Computed values

compound	case	method	remark	result
t-Hf₀.₅Zr₀.₅O₂ (110) slab in vacuum (P42/nmc, 6 cation layers)	indexed on a 3.6 × 3.6 × 5.2 Å cell, Hf and Zr in alternate planes, with 2 H2O taken up on each face per 26 Å² cell	one-shot HSE06 on r²SCAN+rVV10 orbitals and geometries	not checked against measurements; it may have no barrier to the lower form; sensitive to the arrangement of H; only metastable; the k-mesh can miss a band edge	EA (bulk band edge, mean of both faces) 0.72 eV
isolated slab with 12 metal-atom layers built from bulk ferroelectric Pca21 HfO₂ in the (001) orientation	polar axis c, 1×2 cell, with 1 × (O²⁻ added on the positive face and O²⁻ taken off on the negative face) per 52 Å² cell	r²SCAN+rVV10	not checked against measurements; the k-mesh can miss a band edge	bulk-referenced electron affinity (positive polarization face) 2.78 eV; electron affinity (EA) based on the bulk conduction band edge, on the face with negative polarisation charge 2.73 eV